{"formula": "amorphous In-Ga-Zn-O (In:Ga:Zn = 5:1:3)", "case": "In atom (bonded to 6 O; 2.70 Å from the defect) at interstitial H (charge +1; as a hydroxyl; nearest metals Zn at 2.3 Å, In at 2.6 Å, In at 2.7 Å, In at 2.7 Å and Zn at 3.0 Å)", "xc": "DFT (r2SCAN)", "remark": "not checked against measurements; a learned potential made the glass; without the cell's charged background, about 0.2 eV higher per unit of positive charge; with the core hole its sign may differ", "ΔEB(In 1s, initial state) with respect to the pristine-film In average [eV]": -0.24, "ΔEB(In 1s, initial state) with respect to the same site in the defect-free cell [eV]": 0.41}
{"formula": "gaseous ZrO(OH)2", "case": "name: dihydroxooxozirconium", "xc": "PBE0-D3(BJ)//ωB97X-D3(BJ)", "remark": "not checked against measurements", "first vertical ionization energy [eV]": 10.34, "adiabatic ionization potential [eV]": 9.24, "E(neutral) − E(anion) with both at the neutral equilibrium geometry [eV]": 0.95, "EA (adiabatic) [eV]": 1.12, "negative-ion vertical detachment energy [eV]": 1.23}
{"formula": "NH adsorbed on Mo(321)", "case": "surface cell area 1.11 nm²", "xc": "RPBE//rev-vdW-DF2", "mean energy of formation per adsorbate from NH₃(g) and H₂(g) at 12.6 per nm² [eV]": -0.50, "mean energy of formation per adsorbate from NH₃(g) and H₂(g) at 14.4 per nm² [eV]": -0.45, "mean energy of formation per adsorbate from NH₃(g) and H₂(g) at 16.2 per nm² [eV]": -0.39}
{"formula": "layered hexagonal GaN co-doped with 8.33 cat% Mg and 8.33 cat% Hf, held flat", "case": "σ = 0, single SQS configuration, Ga₄₀Mg₄Hf₄N₄₈", "xc": "DFT (r2SCAN)", "remark": "not checked against measurements", "unit-cell parameter a [Å]": 3.362, "c lattice parameter [Å]": 4.684}
{"formula": "gaseous AsH(NEt2)", "case": "name: (diethylamido)hydridoarsenic", "xc": "ωB97M-V//ωB97X-D3(BJ)", "remark": "not checked against measurements", "EA (adiabatic) [eV]": 0.94}
{"formula": "zinc-blende SiC", "case": "Fᵢ, -1 charge state, excluding phonon scattering by free carriers", "xc": "HSE06 (partly with r²SCAN force constants) + T-matrix and Boltzmann transport", "remark": "the same calculation in r2SCAN missed its lab check on dopants that give free carriers; the defect's scattering is probably a little low; may not be converged in the phonon mesh", "kL (300 K, defect conc. 1e17 cm⁻³) [W m-1 K-1]": 541, "phonon heat conductivity for 1 × 10¹⁸ defects per cubic centimetre at room temperature [W m-1 K-1]": 535, "κph (T = 300 K, n_def = 1 × 10¹⁹ cm⁻³) [W m-1 K-1]": 491, "lattice heat conductivity for 1 × 10²⁰ defects per cubic centimetre at room temperature [W m-1 K-1]": 328, "lattice part of the thermal conductivity at room temperature with 1 × 10²¹ defects per cm³ [W m-1 K-1]": 149}
{"formula": "wurtzite AlN with Ca on 8.33% of the cation sites and Zr on 8.33% of the cation sites", "case": "(0001) film at -2% biaxial strain, one quasi-random Al40Ca4Zr4N48 cell, single domain", "xc": "DFT-LDA", "remark": "not checked against measurements", "C11 [GPa]": 341, "C12 [GPa]": 161, "C13 [GPa]": 128, "C33 [GPa]": 324, "C44 [GPa]": 83}
{"formula": "SiCl2OC(CH3)(CHC(CH3)(O)) adsorbed on Ni/Si-terminated NiSi(010) (axes b < a < c)", "xc": "optB88-vdW//rev-vdW-DF2", "remark": "the same calculation in rev-vdW-DF2 missed its lab check", "ΔE_form against gas-phase CH₄, H₂O, SiH₄, HCl and H₂ [eV]": 0.14}
{"formula": "splitting of cyclo[CH(SiCl₃)CHCHCHCH]* into cyclopentadienyl* and SiCl₃* on C54-type TiSi₂(111) with Si termination", "xc": "RPBE//rev-vdW-DF2", "remark": "not checked against measurements; the surface itself rearranges", "reaction energy at infinite separation of the adsorbed species [eV]": -0.40}
{"formula": "amorphous SiO2 with 4.1 OH per nm²", "case": "reaction [C2F3O2]* + Ru(EtCp)2 → EtCp* + [C2F3O2]Ru(EtCp) (Ru(EtCp)2 = bis(ethylcyclopentadienyl)ruthenium) at a full inhibitor layer of CF3COOH (bound by CF3COOH + OH* → C2O2F3* + H2O; 3.4 per nm²), 1.45 nm² cell, gas at 10 Pa", "xc": "transition-state theory on HSE06-D3(BJ)//r²SCAN+rVV10", "remark": "not checked against measurements; from a constrained structure, not a true saddle; one patch of a glass that a learned potential made; the slab has a lower form; with estimated vibrations", "log10(k_−1/s⁻¹) for the reverse step at 250 °C": 7.0, "base-10 logarithm of the reactive sticking coefficient, 250 °C": -38.1}
{"formula": "gaseous HfCl4(NHMe2)⁻", "case": "doublet, anion of: tetrachloro(dimethylamine)hafnium", "xc": "ωB97X-D3(BJ)", "Hirshfeld charge on Hf [e]": 0.33, "minimum Hirshfeld charge on a single Cl atom [e]": -0.36, "highest net charge on an individual chlorine atom from Hirshfeld population analysis [e]": -0.32, "Hirshfeld charge on the dimethylamine ligand [e]": 0.04, "Hf Hirshfeld spin population": 0.79, "lowest Hirshfeld spin population on a single Cl atom": 0.02}
{"formula": "O_i in a-In-Ga-Zn-O (In:Ga:Zn = 1:1:4)", "case": "at a site where it rests at charge 0 as a peroxide ion, with O bonded to Zn at 1.94 Å, Zn at 2.02 Å, Zn at 2.26 Å, and O bonded to In at 2.11 Å, In at 2.19 Å", "xc": "DFT (r2SCAN)", "remark": "a learned potential made the glass; not checked against measurements, and a related check on crystals missed; a single hole may be bound too weakly; one site in one model", "acceptor level (0/1−) below Ec [eV]": 0.30, "double acceptor level (1−/2−) below Ec [eV]": 0.87, "acceptor level (0/1−) above Ev [eV]": 0.87, "double acceptor level (1−/2−) above Ev [eV]": 0.29}
{"formula": "gaseous FeI3⁺", "case": "quintet, rearranged, cation of: iron triiodide", "xc": "ωB97X-D3(BJ)", "vibrational wavenumber in the harmonic approximation (mode 1 out of 6, lowest first) [cm⁻¹]": 17, "vibrational wavenumber in the harmonic approximation (mode 2 out of 6, lowest first) [cm⁻¹]": 26, "vibrational wavenumber in the harmonic approximation (mode 3 out of 6, lowest first) [cm⁻¹]": 110, "vibrational wavenumber in the harmonic approximation (mode 4 out of 6, lowest first) [cm⁻¹]": 112, "vibrational wavenumber in the harmonic approximation (mode 5 out of 6, lowest first) [cm⁻¹]": 240, "vibrational wavenumber in the harmonic approximation (mode 6 out of 6, lowest first) [cm⁻¹]": 351}
{"formula": "interstitial Ir in amorphous Ru₇₂B₂₈", "case": "largest-void insertion with ionic relaxation, mean of the per-site values", "xc": "PBEsol on r²SCAN geometries", "remark": "the same calculation in r2SCAN missed its lab check; a learned potential made the glass; single hops understate the barrier to diffusion", "energy barrier of the most facile single hop [eV]": 2.02}
{"formula": "C DB backed by three Si atoms near the interface of SiO₂ with the polar faces of 4H-SiC, interface model 3", "case": "0.9 Å deep in 4H-SiC, interface 2, C-face (000-1) 4H-SiC/SiO₂", "xc": "DFT (r2SCAN)", "remark": "one site in one model; the same calculation in HSE06 failed its lab check", "position of the 0/-1 charge transition level relative to the valence-band maximum of 4H-SiC [eV]": 1.40}
{"formula": "wurtzite AlN with B on 16.7% of the cation sites and Y on 16.7% of the cation sites", "case": "stress-free, one quasi-random Al32B8Y8N48 cell, single domain", "xc": "DFT (r2SCAN)", "remark": "not checked against measurements", "piezoelectric tensor component e33 [C m⁻²]": 1.75, "piezoelectric tensor component e31 [C m⁻²]": -0.47, "piezoelectric tensor component e15 [C m⁻²]": -0.36, "thin-film piezoelectric stress constant e31,f (clamped) [C m⁻²]": -1.15}
{"formula": "SrBr₂⁺ → Br⁺ + SrBr in the gas phase", "xc": "ωB97M-V//ωB97X-D3(BJ)", "remark": "not checked against measurements", "dissociation energy at 0 K [eV]": 7.28}
{"formula": "amorphous In-Ga-Zn oxide (In:Ga:Zn = 4:1:1)", "case": "Zn atom (bonded to 4 O; 2.60 Å from the defect) at interstitial H (charge -1; as a hydroxyl; nearest metals In at 2.4 Å, Zn at 2.6 Å, In at 2.8 Å, In at 2.8 Å and In at 3.1 Å)", "xc": "DFT (r2SCAN)", "remark": "not checked against measurements; a learned potential made the glass; metals trap two of the electrons, and in HSE06 such forms are almost never as stable as charge +1; includes a lasting rearrangement of the glass; without the cell's charged background, about 0.2 eV higher per unit of positive charge; with the core hole its sign may differ", "ΔEB(Zn 1s, initial state) with respect to the pristine-film Zn average [eV]": -0.16, "ΔEB(Zn 1s, initial state) with respect to the same site in the defect-free cell [eV]": -0.13}
{"formula": "w-Al₀.₇₅Sc₀.₂₅N:Y with Y at 16.7% of cation sites", "case": "(0001) epitaxial film, biaxial strain of 0%, alloy modelled by one Al₂₈Sc₁₂Y₈N₄₈ SQS, spatially uniform P reversal passing through hexagonal BN-like layers", "xc": "r²SCAN+rVV10", "remark": "not checked against measurements", "switching barrier Eb [meV per formula unit]": 236.9, "energy difference between the reversed and initial states at fixed dopant positions [meV per formula unit]": -1.9}
{"formula": "the gas-phase ion-pair formation e⁻ + RuO2(OH)2 → RuO(OH)2⁺ + O⁻ + e⁻", "xc": "PBE0-D3(BJ)//ωB97X-D3(BJ)", "remark": "not checked against measurements", "thermodynamic threshold energy at 0 K [eV]": 11.82}
{"formula": "amorphous gallium-zinc oxide (1:1 Ga:Zn)", "case": "O atom (bonded to 2 Ga and 1 Zn; 3.44 Å from the defect) at an O vacancy (charge 0; the missing O was bonded to 1 Ga and 2 Zn; nearest metals Ga at 1.4 Å, Zn at 1.6 Å, Zn at 2.2 Å, Ga at 3.1 Å and Ga at 3.5 Å)", "xc": "HSE06 on r²SCAN geometries", "remark": "such values missed their lab check; a learned potential made the glass", "¹⁷O quadrupole coupling C_Q (eQV_zz/h) [MHz]": 5.27}
{"formula": "monoclinic HfO₂", "case": "Mo_Hf, charge 0, spin 1, about C1 symmetry, nucleus: Hf with 7 O at 2.04 to 2.25 Å, 3.41 Å from the atom with the most spin", "xc": "hybrid DFT (HSE06)", "remark": "hardly checked against measurements for such a metal; the isotropic part lacks core polarization", "isotropic hyperfine coupling constant of ¹⁷⁷Hf [MHz]": 7.73, "b(¹⁷⁷Hf) in A∥ = a + 2b [MHz]": 0.33}
{"formula": "wurtzite ZnO", "sg": "P63mc", "case": "Cu on Zn's site, charge +1, spin 1, about C1 symmetry, nucleus: Cu with 4 O at 1.88 to 1.91 Å, part of the defect and with the most spin", "xc": "PBEsol on HSE06 geometries", "N↑ − N↓ in the atom's Voronoi cell [electrons]": 0.787}
{"formula": "amorphous InGaZnO4 of low density (4.75 g/cm³)", "case": "Zn atom (bonded to 4 O at 1.89 to 2.06 Å), defect-free, quenched sample 5", "xc": "LAK on r²SCAN geometries", "remark": "such values missed their lab check; a learned potential made the glass", "C_Q(⁶⁷Zn) [MHz]": 26.1}